crystal  space group  case  method  remark  result
Au5Ag6Ga  -  (001) film, about 12 Å thick ({110} on the underlying tetragonal axes), with Li for the outermost Ag  HSE06  doubtful  density of electronic states g(E) within roughly 0.2 eV on either side of the Fermi level 0.272 states/eV per atom
TaCo3  I4/mmm  W substituting for Ta, 1 in 8  PBEsol+DMFT  -  largest local d moment surviving at long times in the paramagnet 0.470 μB; max. instantaneous d moment 1.502 μB